Simulation summary

We ran hybrid DFT (HSE06) on S_{N}-V_{B} in cubic boron nitride (charge +1, spin 1/2, about Cs symmetry, nucleus: B with 4 N at 1.53 to 1.56 Å, 1.53 Å from the atom with the most spin, mean of 2 alike) (remark: may be spin-contaminated; in a test radical the isotropic part was over 25% off the all-electron value) and found that its ¹¹B isotropic HFCC is -17.8 MHz and its axial part b of the boron-11 hyperfine tensor (where A∥ = a + 2b) is 2.22 MHz.